Calculated properties

We ran transition-state theory with Eckart tunneling on PBE0-D3(BJ)//ωB97X-D3(BJ) on the homogeneous gas-phase protolytic reaction between AlH(CH3)I and HI producing AlHI2 and CH4 (remark: the same calculation in ωB97M-V missed its lab check on rates) and found that its log10 of the high-pressure-limit rate constant (cm³ molecule⁻¹ s⁻¹) at 100 °C is -13.9, its log10 of the high-pressure-limit rate constant (cm³ molecule⁻¹ s⁻¹) at 200 °C is -13.8, its log10 of the high-pressure-limit rate constant (cm³ molecule⁻¹ s⁻¹) at 300 °C is -13.7 and its log10 of the high-pressure-limit rate constant (cm³ molecule⁻¹ s⁻¹) at 400 °C is -13.6. We ran transition-state theory with Eckart tunneling on ωB97M-V//ωB97X-D3(BJ) on the gas-phase ligand exchange Ni(acac)2 + Al(CH3)3 → Ni(acac)(CH3) + Al(acac)(CH3)2 (acac: acetylacetonate) (remark: not checked against measurements; a ground state's spin is unsure; overstated, as the saddle lies below the reactants) and found that its log10 of the high-pressure-limit rate constant (cm³ molecule⁻¹ s⁻¹) at 100 °C is -10.3, its log10 of the high-pressure-limit rate constant (cm³ molecule⁻¹ s⁻¹) at 200 °C is -11.5, its log10 of the high-pressure-limit rate constant (cm³ molecule⁻¹ s⁻¹) at 300 °C is -12.4 and its log10 of the high-pressure-limit rate constant (cm³ molecule⁻¹ s⁻¹) at 400 °C is -12.9. When the gas-phase oxygen transfer NbHCp2 + N2O → NbH(O)Cp2 + N2 is calculated with transition-state theory with Eckart tunneling on PBE0-D3(BJ)//ωB97X-D3(BJ) (remark: the same calculation in ωB97M-V missed its lab check on rates; needs a change of spin, so may be far slower; a far lower saddle may exist; overstated, as the saddle lies below the reactants), the base-10 logarithm of the bimolecular rate constant in cm³ molecule⁻¹ s⁻¹ for the singlet path at 100 °C in the high-pressure limit is -9.8, the base-10 logarithm of the bimolecular rate constant in cm³ molecule⁻¹ s⁻¹ for the singlet path at 200 °C in the high-pressure limit is -10.6, the base-10 logarithm of the bimolecular rate constant in cm³ molecule⁻¹ s⁻¹ for the singlet path at 300 °C in the high-pressure limit is -11.2 and the base-10 logarithm of the bimolecular rate constant in cm³ molecule⁻¹ s⁻¹ for the singlet path at 400 °C in the high-pressure limit is -11.6. When the gas-phase abstraction TaCl5 + GeH3 → TaCl4 + GeH3Cl is calculated with transition-state theory with Eckart tunneling on CCSD(T)//ωB97X-D3(BJ) (remark: not checked against measurements; overstated, as the saddle lies below the reactants; strong spin-orbit coupling is left out; its basis overbinds saddles with such heavy atoms, so the barrier is probably too low), the log10 of the high-pressure-limit rate constant (cm³ molecule⁻¹ s⁻¹) at 100 °C is -10.7, the log10 of the high-pressure-limit rate constant (cm³ molecule⁻¹ s⁻¹) at 200 °C is -11.4, the log10 of the high-pressure-limit rate constant (cm³ molecule⁻¹ s⁻¹) at 300 °C is -11.7 and the log10 of the high-pressure-limit rate constant (cm³ molecule⁻¹ s⁻¹) at 400 °C is -12.0.